{"compound": "Br1 Cs2 I1 Na2 Se1", "space_group": "I4mm, tetragonal", "method": "DFT-LDA", "mean electronic relative permittivity": 2.920, "long-wavelength refractive index (mean over directions)": 1.709, "birefringence (extraordinary less ordinary index)": -0.010}